First-principles data

## elementary step *Al(CH3CH(CH2)CH3)F → *Al(CH3CH(CH2)CH3) + *F on the Al termination of Ni2Al3(10-11)
rev-vdW-DF2 results
Al-F bond length in the transition state (breaking bond): 2.96 angstrom
magnitude of the TS imaginary frequency with the slab atoms held fixed: 60 cm⁻¹
transition-state net Bader charge of the adsorbate: -1.05 e
zero-point energy correction to the forward activation energy: -0.01 eV

## AlHF2* → AlHF* + F* on Al/Ru-terminated RuAl(110)
rev-vdW-DF2 results
Al-F bond length in the transition state (breaking bond): 2.75 angstrom
magnitude of the TS imaginary frequency with the slab atoms held fixed: 92 cm⁻¹
transition-state net Bader charge of the adsorbate: -0.09 e
zero-point energy correction to the forward activation energy: -0.03 eV